Task: estimate the transition-state theory on RPBE with r²SCAN+rVV10's prefactor result for a single Sb adatom at an A step (with a square microfacet) of Re(0001) (remark: the same calculation in r2SCAN+rVV10 missed its lab check on barriers; the prefactor is assumed, and may be tenfold off).
Answer: exchange rate per path for step descent at 25 °C 0.97 s⁻¹, exchange rate per path for step descent at 100 °C 270 s⁻¹, exchange rate per path for step descent at 250 °C 160000 s⁻¹ and exchange rate per path for step descent at 400 °C 5.5e+06 s⁻¹